First-principles data

The etch step (*N)2(*NH)Si(OCH3) + HCl(g) → (*N)2SiCl(OCH3)···*NH2 (HCl adding across the Si-N back bond (to *NH)) on β-Si₃N₄(0001) with 6.0 × 10¹⁴ NH₂/cm² and 6.0 × 10¹⁴ NH/cm² (computational cell spanning 1.50 nm² in the surface plane) was studied in r²SCAN+rVV10, where its highest occupied level of the slab (before the step, relative to vacuum) equals -4.30 eV and its lowest unoccupied level of the slab (before the step, relative to vacuum) equals -0.53 eV.

The etch step (*Si)2(*SiH)Si• + BCl3(g) → (*Si)2(*SiH)SiCl + BCl2(g) (the dangling bond taking Cl from BCl3) on H-terminated Si(100)-(2×1) (one H per dimer atom) (computational cell spanning 1.18 nm² in the surface plane) was studied in r²SCAN+rVV10 (remark: its k-points omit Γ, so the gap may be too wide), where its highest occupied level of the slab (before the step, relative to vacuum) equals -5.10 eV, its lowest unoccupied level of the slab (before the step, relative to vacuum) equals -3.97 eV and its highest occupied level of the slab (after the step, with any gaseous product gone, relative to vacuum) equals -5.46 eV.

The reaction O-InMe2* + N2O → O-InMe(OMe)* + N2 (oxidant's insertion; following O-H* + InMe3 → O-InMe2* + CH4; the grafted In is bonded to one O and one OH of the surface) on α-cristobalite SiO2(101) with 4.9 single silanols per nm² (1.63 nm² cell) was studied in r²SCAN+rVV10, where its highest occupied level of the slab (before the step, relative to vacuum) equals -6.59 eV, its lowest unoccupied level of the slab (before the step, relative to vacuum) equals -1.40 eV and its change in the cell's outward dipole (at the transition state, from the surface before the step) equals 0.05 e Å.

The etch step (*N)(*O)2Si(NH2) + HF(g) + NH3(g) → (*O)2SiF(NH2) + *NH + NH3(g) (HF breaking the Si-N back bond, with NH3 as the proton's relay) on amorphous Si₂N₂O surface with 1.7 NH₂/nm², 3.4 OH/nm² and 3.4 NH/nm² (fourfold-coordinated Si, initially 1.63/1.64 Å from its O neighbors and 1.71/1.72 Å from its N neighbors, 1.72 Å bond dissociates, 1.18 nm² simulation cell) was studied in r²SCAN+rVV10 (remark: its edge-sharing tetrahedra may be unusually reactive; one patch of a glass that a learned potential made; one site of one small amorphous model; the surface is metastable, as it has a lower form), where its highest occupied level of the slab (after the step, with any gaseous product gone, relative to vacuum) equals -5.48 eV, its lowest unoccupied level of the slab (after the step, with any gaseous product gone, relative to vacuum) equals -1.08 eV and its change in the cell's outward dipole (after the step, with any gaseous product gone, from the surface before the step) equals 0.07 e Å.

The etch step CCl4(g) → CCl3 (near the surface, with no covalent bond to it) + Cl (on 1 Al), with the surface's Al-O formed, where the CCl3 is held as a cation (CCl4 breaking its C-Cl bond) on bare amorphous Al2O3 (1.11 nm² cell) was studied in r²SCAN+rVV10 (remark: one patch of a glass that a learned potential made), where its highest occupied level of the slab (before the step, relative to vacuum) equals -7.20 eV, its lowest unoccupied level of the slab (before the step, relative to vacuum) equals -2.90 eV and its change in the cell's outward dipole (at the transition state, from the surface before the step) equals 0.63 e Å.

The reaction C2H5* + H* → C2H6(g) (recombinative desorption) at the two atoms of one dimer (Ga-C2H5 and P-H) on otherwise clean GaP(001)-2×4 with mixed dimers (calculated in a cell of 2.36 square nanometers) was studied in r²SCAN+rVV10 (remark: its k-points omit Γ, so the gap may be too wide; the surface rearranged as it relaxed), where its highest occupied level of the slab (before the step, relative to vacuum) equals -4.79 eV, its lowest unoccupied level of the slab (before the step, relative to vacuum) equals -3.33 eV and its highest occupied level of the slab (after the step, with any gaseous product gone, relative to vacuum) equals -4.89 eV.

The reaction Si2H6(g) → SiH3* + SiH3* (dissociative adsorption; SiH3 goes to the N atom and SiH3 to the Al atom) at two bonded surface atoms (bare Al and bare N) on clean AlN(10-10) surface (calculated in a cell of 1.23 square nanometers) was studied in r²SCAN+rVV10 (remark: its k-points omit Γ, so the gap may be too wide), where its highest occupied level of the slab (before the step, relative to vacuum) equals -5.84 eV and its lowest unoccupied level of the slab (before the step, relative to vacuum) equals -2.42 eV.

Within r²SCAN+rVV10, the reaction O-AlMe2* + H2O → O-AlMe(OH)* + CH4 (co-reactant's ligand exchange; following O-H* + AlMe3 → O-AlMe2* + CH4; the grafted Al is bonded to one O and one OH of the surface) on amorphous Ta₂O₅ with a surface OH density of 4.7 nm⁻² (calculated in a cell of 1.27 square nanometers) (remark: one patch of a glass that a learned potential made) is found to have a highest occupied level of the slab (before the step, relative to vacuum) of -6.00 eV, a lowest unoccupied level of the slab (before the step, relative to vacuum) of -3.55 eV, a highest occupied level of the slab (after the step, with any gaseous product gone, relative to vacuum) of -6.12 eV and a lowest unoccupied level of the slab (after the step, with any gaseous product gone, relative to vacuum) of -3.16 eV.

Within r²SCAN+rVV10, a neutral S atom on Si's site in hydrogen-terminated Si(001)-2×1 surface with an in-plane strain of −3.0% (calculated in a cell of 2.22 square nanometers) (remark: a carrier lies partly on the slab's underside; includes a rearrangement of the surface; its k-points omit Γ, so the gap may be too wide) is found to have a highest occupied level of the slab (with S in the top atomic layer, relative to vacuum) of -4.83 eV, a lowest unoccupied level of the slab (with S in the top atomic layer, relative to vacuum) of -3.83 eV, a highest occupied level of the slab (with S in the second atomic layer, relative to vacuum) of -4.76 eV and a lowest unoccupied level of the slab (with S in the second atomic layer, relative to vacuum) of -3.99 eV.

The etch step (*Ge)2(*SiH)Ge• + XeF2(g) → (*Ge)2(*SiH)GeF + XeF(g) (the dangling bond taking F from XeF2) on H-covered Si₀.₅Ge₀.₅(100) surface (2×1, 1 H on each dimer atom) (computational cell spanning 1.22 nm² in the surface plane) was studied in r²SCAN+rVV10 (remark: its k-points omit Γ, so the gap may be too wide; one random arrangement of the alloy), where its highest occupied level of the slab (before the step, relative to vacuum) equals -4.99 eV and its lowest unoccupied level of the slab (before the step, relative to vacuum) equals -4.10 eV.

Within r²SCAN+rVV10, the reaction O-H* + O-Ta(NtBu)(NEt2)2* → (O)2Ta(NtBu)(NEt2)* + HNEt2 (later ligand exchange; following O-H* + Ta(NtBu)(NEt2)3 → O-Ta(NtBu)(NEt2)2* + HNEt2; the grafted Ta is bonded to two O and one OH of the surface) on hydroxylated monoclinic HfO₂(001) surface bearing 7.6 bridging OH per nm² (calculated in a cell of 1.06 square nanometers) is found to have a highest occupied level of the slab (after the step, with any gaseous product gone, relative to vacuum) of -5.21 eV, a lowest unoccupied level of the slab (after the step, with any gaseous product gone, relative to vacuum) of -2.16 eV and a change in the cell's outward dipole (after the step, with any gaseous product gone, from the surface before the step) of -0.12 e Å.

The reaction O-H* + SnCl4 → O-SnCl3* + HCl (first ligand exchange) on hydroxylated wurtzite ZnO(0001), with 5.6 bridging OH per nm² (calculated in a cell of 1.08 square nanometers) was studied in r²SCAN+rVV10 (remark: the polar slab has an unscreened field), where its highest occupied level of the slab (before the step, relative to vacuum) equals -4.21 eV and its lowest unoccupied level of the slab (before the step, relative to vacuum) equals -2.68 eV.

Within r²SCAN+rVV10, the etch step (*Ge)GeH2(OH) + HF(g) + H2O(g) → *GeH + GeH2F(OH)(g) + H2O(g) (HF breaking the last Ge-Ge back bond, with H2O as the proton's relay) on Ge(111), with one H on each top Ge atom (1.25 nm² cell) (remark: its k-points omit Γ, so the gap may be too wide) is found to have a highest occupied level of the slab (before the step, relative to vacuum) of -4.89 eV, a lowest unoccupied level of the slab (before the step, relative to vacuum) of -3.41 eV, a highest occupied level of the slab (after the step, with any gaseous product gone, relative to vacuum) of -4.69 eV and a lowest unoccupied level of the slab (after the step, with any gaseous product gone, relative to vacuum) of -3.20 eV.

The reaction O-H* + AlEt3 → O-AlEt2* + C2H6 (first ligand exchange) on hydroxylated monoclinic ZrO₂(-111) surface bearing 4.5 bridging OH per nm² (calculated in a cell of 1.33 square nanometers) was studied in r²SCAN+rVV10, where its highest occupied level of the slab (before the step, relative to vacuum) equals -6.53 eV, its lowest unoccupied level of the slab (before the step, relative to vacuum) equals -2.10 eV and its change in the cell's outward dipole (at the transition state, from the surface before the step) equals -0.31 e Å.

The etch step *NH + HF(g) → F (on 1 Ga) + *NH-H (HF splitting its H-F bond) on GaN(10-10), with one OH on each top Ga and one H on each top N (0.99 nm² cell) was studied in r²SCAN+rVV10, where its highest occupied level of the slab (before the step, relative to vacuum) equals -6.52 eV, its lowest unoccupied level of the slab (before the step, relative to vacuum) equals -3.64 eV and its change in the cell's outward dipole (at the transition state, from the surface before the step) equals -0.14 e Å.

The etch step *In + *OH + HF(g) + HF(g) → *In-F + HF(g) + H2O(g) (HF turning OH into H2O, with a second HF as the proton's relay) on hydroxylated bixbyite In2O3(111), with 3.4 bridging OH per nm² (1.78 nm² cell) was studied in r²SCAN+rVV10, where its highest occupied level of the slab (before the step, relative to vacuum) equals -5.78 eV, its lowest unoccupied level of the slab (before the step, relative to vacuum) equals -4.04 eV, its highest occupied level of the slab (after the step, with any gaseous product gone, relative to vacuum) equals -6.02 eV and its lowest unoccupied level of the slab (after the step, with any gaseous product gone, relative to vacuum) equals -4.28 eV.